DFT results

Within DFT-r2SCAN, triclinic ScMoO2 in P-1, #2 is found to have a calculated density of 5.81 g cm⁻³, a decomposition energy ΔEd (compound minus competing phases) of 126 meV atom⁻¹ and a density of states at the Fermi energy of 0.10 per eV per atom. Within DFT-r2SCAN, orthorhombic Al2Ge in Imma, #74 is found to have a mean atomic volume of 19 Å³/atom. Cu3InO3 in Pnna was studied in r2SCAN+rVV10, where its calculated Eg^dir equals 0.41 eV. Within HSE06+D3, monoclinic Fe2ScSbS5 in C2/m, #12 is found to have a net spin moment of 0.0 Bohr magnetons per atom. Within r2SCAN+rVV10, orthorhombic MnS2 in Pnnm, #58 is found to have a maximum atomic magnetic moment μ_max of 3.46 μB, a volume magnetization μ0M of 0.68 T, an unsigned degree of spin polarisation at EF of 93 % and an energy advantage of parallel spin alignment over the best alternative arrangement of 21 meV per magnetic atom. Experimentally, MnS2 (pyrite, Pa-3) has an ordered moment of 5 μB (for Mn). triclinic Au2WSiTe5 in P-1, #2 was studied in r2SCAN+rVV10, where its formation energy equals 0.0 eV/atom. Ti2AuGa in Pmmn was studied in DFT-r2SCAN, where its maximum atomic magnetic moment μ_max equals 1.01 μB, its volume magnetization μ0M equals 0.00 T, its unsigned degree of spin polarisation at EF equals 0.00 % and its energy advantage of parallel spin alignment over the best alternative arrangement equals -10 meV per magnetic atom. Within DFT-r2SCAN, tetragonal CaTmMn2C2 in P-4m2, #115 is found to have a formation energy of -0.2 eV/atom. Within r2SCAN+rVV10, triclinic LaRe2As5 in P-1, #2 (no spin) is found to have a mean atomic volume of 20 Å³/atom. hexagonal CuAgC in P63/mmc, #194 was studied in DFT-r2SCAN, where its calculated density equals 7.42 g cm⁻³, its decomposition energy ΔEd (compound minus competing phases) equals 298 meV atom⁻¹, its cohesive energy per atom equals 4.49 eV/atom and its density of states at the Fermi energy equals 0.20 per eV per atom. Within r2SCAN+rVV10, monoclinic BaYAuSe3 in C2/m, #12 is found to have a formation energy of -1.7 eV/atom. Within DFT-PBEsol, the (10-12) surface of trigonal Cr2Ru3Al in P-3m1, #164 is found to have an electron work function of 4.9 eV. IrTa2O7 in Pnma was studied in r2SCAN+rVV10, where its maximum atomic magnetic moment μ_max equals 0.24 μB, its volume magnetization μ0M equals 0.00 T, its unsigned degree of spin polarisation at EF equals 0.00 % and its energy advantage of parallel spin alignment over the best alternative arrangement equals -10 meV per magnetic atom. Within DFT-HSE06, orthorhombic La2CuTi2O8 in Cmmm, #65 is found to have a mean atomic volume of 12 Å³/atom. Within r2SCAN+U, orthorhombic ZrTiVO6 in P212121, #19 is found to have a net spin moment of 0.1 Bohr magnetons per atom. Within DFT-r2SCAN, rhombohedral Sc2Mg3Co3 in R-3m, #166 (remark: the magnetic order is undecided) is found to have a net spin moment of 0.5 Bohr magnetons per atom.